non-crystalline In-Ga oxide of metal composition In:Ga = 3:1, O atom (bonded to 4 In; 3.96 Å from the defect) at interstitial H (charge +1; as a hydroxyl; nearest metals In at 2.6 Å, In at 2.6 Å, In at 2.6 Å, In at 2.8 Å and In at 3.2 Å) by LAK on r2SCAN geometries (remark: such values missed their lab check; a learned potential made the glass; includes a lasting rearrangement of the glass; the sign means little, as η is near 1) -> ¹⁷O C_Q 1.22 MHz